Calculations on HfMn2 in P63/mmc, No. 194 with HSE06 yield a theoretical band gap of 0.0 eV.
With MACE-MPA-0 (machine-learned potential), we obtain for a neutral Ti-on-Ba antisite in Ba2TiRuO6 in P4/mmm (30-atom cell, from the pure elements) a formation energy of 1.5 eV.